Within r2SCAN+rVV10, GaSi₂Sb (I4̄2d, tetragonal) is found to have a net magnetic moment μ of 0.00 Bohr magnetons per atom. Nd₅GeSe₄ (I4/m, tetragonal) was studied in r2SCAN (remark: 4f moments left out), where its net magnetic moment μ equals 0.00 Bohr magnetons per atom.